{"formula": "HfTe6Ti2", "sg": "P-31m", "case": "2D form, 1 layer", "xc": "r2SCAN+D3(BJ)", "cleavage energy E_cl [J/m2]": 0.40}
{"formula": "Ge2Mn", "sg": "I4/mcm", "xc": "HSE", "remark": "doubtful: it includes the strain energy of another functional's geometry", "ΔE_f [eV atom⁻¹]": 0.25}
{"formula": "CaCu6Mg6", "sg": "P6/mmm", "case": "neutral Ca_Mg (14-fold site), 39-atom cell", "xc": "BEEF-vdW", "electronic density of states near the Fermi level (within about 0.4 eV) [states/eV per atom]": 0.420}
{"formula": "Ta2RuNiSn2", "sg": "I-42d", "xc": "LAK", "electron effective mass m* [mₑ]": 0.67}
{"formula": "BaSi2Zn2", "sg": "I4/mmm", "case": "neutral O_i, 25-atom cell", "xc": "HSE", "electronic density of states near the Fermi level (within about 0.4 eV) [states/eV per atom]": 0.183}
{"formula": "(010) AuCl4K5 surface", "sg": "C2/m", "case": "6.7 Å film", "xc": "optPBE-vdW", "ionization potential (IP) [eV]": 4.90}
{"formula": "(001) AsTaTe surface", "sg": "Immm", "case": "19.3 Å film", "xc": "HSE", "WF [eV]": 4.97}
{"formula": "β-B2CaH8", "sg": "P4_2/m", "experiment": "a = 6.947, c = 4.366 Å (β)", "xc": "GGA-PBEsol", "a [Å]": 6.537, "unit-cell parameter c [Å]": 4.302}